DFT results

formula  space group  case  functional  remark  result  experiment
CsGaRe2O6  P4/mmm, #123  -  PBEsol  -  a-axis lattice constant 5.918 Å; length of lattice vector c 3.773 Å  -
In4GaSb5  Imm2, #44  -  r²SCAN  -  density ρ 5.573 g cm⁻³; mean NN distance 2.768 Å; a-axis lattice constant 4.578 Å; length of lattice vector b 22.89 Å; length of lattice vector c 6.469 Å; average distance d_avg from Sb to the 4 nearest atoms 2.804 Å  -
orthorhombic nickel monosilicide  Pnma, #62  -  PBE  -  N(E) within ~0.2 eV of E_F 0.265 states/eV per atom  -
CuAuSn  I4/mmm, #139  -  LDA  -  N(E) within ~0.2 eV of E_F 0.311 states/eV per atom  -
Sc3In2GaN6  R3, #146  -  PW91  doubtful  harmonic average of the effective mass of holes over crystal directions 0.538 m0  -
Ti2CN  Pmm2, #25  O substituting for C (O(C)), 12.5% O  PBE  doubtful  N(E) within ~0.4 eV of E_F 0.676 states/eV per atom  -
V6Bi3Sb  R3m, #160  -  rev-vdW-DF2  doubtful: it includes the strain energy of another functional's geometry  mixing energy relative to V3Sb2 and V3Bi2 in the R-3m structure 13.06 meV per atom  -
BeCo2Si  Fm-3m, #225  neutral Be vacancy (V(Be)), 32-atom cell, from the pure elements  PBEsol  -  formation energy 1.3 eV  -
hafnium germanate  I4_1/a, #88  In substituting for Ge (In(Ge)), 1 in 4  PBE  -  total magnetization of the cell 1 μ_B; largest on-site spin moment 0.094 μ_B  -
NbWS4  P-6m2, #187  neutral W interstitial (W(i)), 24-atom cell, from the pure elements  PBE+D3(BJ)  -  formation energy 1.9 eV  -
GeBi2Te4  R3m  neutral Li interstitial, 28-atom cell  rVV10  -  calculated maximum gap around the Fermi energy 0.363 eV; calculated HOMO-LUMO gap 0.000 eV  undoped GeBi2Te4 (R-3m): band gap 0.23 eV
Ba4Ti3SnO12  R3m  -  PBEsol  doubtful: it includes the strain energy of another functional's geometry  formation enthalpy -3.0 eV atom⁻¹  -
bcc tungsten  -  -  PBE  -  N(E) within ~0.2 eV of E_F 0.445 states/eV per atom; Fermi-surface average of v_F 8.206 10⁵ m/s  -
VMoN2(11-20) surface  P-6m2, #187  4.2 Å film  r²SCAN  -  E_vac − E_F 3.9 eV  -
MgZnSSe(11-20) surface  R3m, #160  6.0 Å film  r²SCAN  -  IP 6.2 eV  -
BiSbTe3  -  isolated sheet  HSE06@PBE  -  IP 5.3 eV  -